- SrCd2PtPb in I4mm, on the lattice of SrMg2PtPb: MACE-MPA-0 (machine-learned potential) (remark: doubtful: it relaxed to a cell whose proportions differ from the given one's by over 8%; without LO-TO splitting) maximum zone-center phonon frequency (no LO-TO splitting) 122 cm-1
- tetragonal beryllium magnesium cadmium telluride (BeMgCd₂Te₄) in P-42m, biaxial ε_∥ = +1.6%, (001) plane: PET-OMAD-S (machine-learned potential) atomic volume 30.9 Å^3/atom
- orthorhombic tantalum nickel boride (TaNi₂B₄) in Immm: rVV10 electronic DOS in a window of about ±0.2 eV centered on the Fermi energy 0.392 states/eV per atom
- trigonal SbGa₃P₄ in P3m1: PBEsol lowest optical phonon frequency at Γ (imaginary shown as negative) -31.08 cm-1
- tetragonal iron zinc germanide (Fe₆ZnGe) in P4/mmm, biaxial ε_∥ = -1.6%, (001) plane: PBEsol lowest optical phonon frequency at Γ (imaginary shown as negative) 151.4 cm-1
- tetragonal gallium scandium nitride (GaSc₄N₅) in I4/m: r2SCAN single-crystal elastic constant C13 125.4 GPa, single-crystal elastic constant C33 383.9 GPa, single-crystal elastic constant C44 170.7 GPa, ν_H 0.222, longitudinal sound speed in the polycrystalline material 9.239 km s⁻¹, shear sound speed (polycrystalline) 5.520 km s⁻¹
- Pb3Ge5 in R3m: PET-MAD-S 1.6 (machine-learned potential) Hill-averaged shear modulus G_H 12.45 GPa, polycrystalline Young's modulus (Hill) 33.56 GPa, single-crystal elastic constant C11 51.61 GPa, single-crystal elastic constant C12 24.14 GPa, single-crystal elastic constant C13 29.26 GPa, single-crystal elastic constant C33 67.88 GPa
- tetragonal intermetallic AgCuSn₂ in P4/mmm: r2SCAN+SOC atomic volume 20.1 Å^3/atom
- trigonal barium zirconium tungsten oxide (BaZrWO₆) in P312: DD-RSH-CAM calculated minimum direct band gap 6.338 eV
- triclinic CaMnBrCl₅ in P1: rVV10 ν_H 0.341
- cubic rubidium potassium bromide (RbKBr₂) in Fm-3m: PET-MAD-S 1.6 (machine-learned potential) lowest optical phonon frequency at Γ (imaginary shown as negative) 79.72 cm-1
- tetragonal lithium indium gallium oxide (Li₂InGaO₄) in I-4, at a pressure of 3 GPa: HSE06 relative change in volume ΔV/V_0 -3.273 %
- hexagonal Sc₂GeTe in P6₃/mmc, +2.4% strain applied along the [11-20] axis: PBEsol (remark: without LO-TO splitting) maximum zone-center phonon frequency (no LO-TO splitting) 262 cm-1
- Ca2SiSe2S2 in Cc: r2SCAN nearest-neighbor distance averaged over S atoms 2.127 Å, nearest-neighbor distance averaged over Se atoms 2.278 Å
- HgAlSBr in P3m1: r2SCAN effective mass of electrons 0.37 mₑ
- triclinic PCl₃ in P-1: r2SCAN+D3(BJ) theoretical density 2.048 g/cm³, average nearest-neighbor distance 2.054 Å, b-axis lattice constant 6.046 Å, c lattice constant 7.778 Å, average Cl-site bond length (3 nearest neighbors) 2.795 Å